Computed values

compound  symmetry  system  functional  remark  result
Si24PoSe47  P1  -  rev-vdW-DF2  -  density 3.78 g/cm³; formation energy ΔE_cp relative to the most competing phases 24 meV per atom
MgSnO3  R3c  -  HSE06  -  computed min. direct gap 4.32 eV
AlIrO4  Cmmm  (010) surface  r2SCAN  -  work function Φ 6.5 eV
La2InTe  Cmcm  -  r2SCAN+rVV10  -  net spin moment 0.0 μ_B/atom
Rh2InTe  P21/c  neutral In vacancy  r2SCAN  -  change in net magnetic moment per vacancy 0.00 μB
Sr3Ag2  R-3  -  r2SCAN  -  rigidity modulus 10 GPa; elastic modulus 27 GPa
Ca2Pd2Pt2P3  I-4m2  -  r2SCAN  -  density 8.02 g/cm³; formation energy ΔE_cp relative to the most competing phases -13 meV per atom; cohesive energy of the solid 4.83 eV/atom; electronic density of states at the Fermi level N(E_F) 0.34 per eV per atom
eta-Zr4Pd2O  -  -  r2SCAN  -  density 8.07 g/cm³; formation energy ΔE_cp relative to the most competing phases 3 meV per atom; cohesive energy of the solid 6.07 eV/atom; electronic density of states at the Fermi level N(E_F) 0.87 per eV per atom
ScTi2Pb  Cmcm  -  r2SCAN  -  density 6.87 g/cm³; formation energy ΔE_cp relative to the most competing phases -14 meV per atom; cohesive energy of the solid 4.38 eV/atom; electronic density of states at the Fermi level N(E_F) 0.53 per eV per atom
MgZnO2  I-42d  -  r2SCAN+rVV10  -  K_0 139 GPa
Cd2OS  I-42d  Sc-on-Cd substitution  a hydrogen-like model (on r2SCAN's band mass)  a hydrogen-like estimate  E_C − E_D (HSE06) 0.01 eV; min(E_T − E_V, E_C − E_T) for the deepest defect level in HSE06 0.01 eV
CaRh  Cmcm  -  r2SCAN  -  transport spin polarization (negative if minority spins dominate) 0.00 %; smallest principal plasma frequency 1.19 eV; ω_p (maximum over directions) 5.07 eV; resistivity–MFP product 16.9 10⁻¹⁶ Ω m²; resistivity times electron mean free path along the axis where the product is smallest 11.0 10⁻¹⁶ Ω m²; resistivity scaling figure of merit ρ_0 × λ (worst axis) 160.8 10⁻¹⁶ Ω m²